{"formula": "gaseous Co(allyl)", "case": "name: (allyl)cobalt", "xc": "CCSD(T)//ωB97X-D3(BJ)", "remark": "not checked against measurements; a ground state's spin is unsure", "electron affinity (adiabatic) [eV]": 0.78, "vertical electron detachment energy of the anion [eV]": 0.94}